First-principles data

crystal  system  theory  remark  log10 of the defect diffusion coefficient in cm²/s for charge state +2 at 100 °C  log10 of the defect diffusion coefficient in cm²/s for charge state +2 at 200 °C  log10 of the defect diffusion coefficient in cm²/s for charge state +2 at 300 °C  log10 of the defect diffusion coefficient in cm²/s for charge state +2 at 400 °C
low-density amorphous InGaZnO4 (4.75 g/cm³) with an O vacancy  structure 3, 168 atoms per cell  HISS + transition-state theory with r2SCAN prefactors  a learned potential made the glass; not checked against measurements  -23.4  -18.7  -15.6  -13.4